DFT-PBEsol run on Sn₂GeSe₃ in P-3m1 finished: heat of formation = -0.41 eV atom⁻¹
DFT-r2SCAN run on BaHgS₂ in R-3m finished: heat of formation = -1.33 eV atom⁻¹
PBE+D2 run on Li₇AgO₄ in P-43m finished: heat of formation = -1.74 eV atom⁻¹
DFT-PBEsol run on InAl₂AsSb₂ in Cm finished: heat of formation = -0.17 eV atom⁻¹
PET-OMat-S (machine-learned potential) run on SnGe2Te3 in P1, P1 order with 56% unlike pairs finished: heat of formation = -0.16 eV atom⁻¹
SevenNet-l3i5 (machine-learned potential) run on Si₂HfCN₂ in P3m1 finished: heat of formation = -0.43 eV atom⁻¹
PET-MAD-S 1.6 (machine-learned potential) run on ordered Ga₀.₆Al₀.₄As₀.₄Sb₀.₆ in Imm2 finished: heat of formation = -0.32 eV atom⁻¹
DFT (LDA) run on PdCuCoSn in P3m1 finished: heat of formation = 0.16 eV atom⁻¹
DFT-PBE run on AuAg₃ in R-3m (remark: doubtful: it includes the strain energy of another functional's geometry) finished: heat of formation = 0.00 eV atom⁻¹
LAK run on KHgCl3 in Pm-3m finished: heat of formation = -1.31 eV atom⁻¹ [measured: KHgCl3 (phase not stated): formation enthalpy -671.1 kJ/mol]
PET-OMAD-S+D3(BJ) (machine-learned potential) run on Ga₆P₄SbAs in Cm finished: heat of formation = -0.29 eV atom⁻¹
DFT-PBE run on Tm₂Co₁₂As₇ in P-6 finished: heat of formation = -0.46 eV atom⁻¹